Simulation summary

At the HSE06@PBE level, Ca2F3Cl (R3m) shows a calculated E_g^dir of 7.300 eV.

According to HSE06@PBE, rock-salt magnesium sulfide(110) surface (film 5.5 angstroms in thickness) has a calculated E_g^dir of 1.774 eV.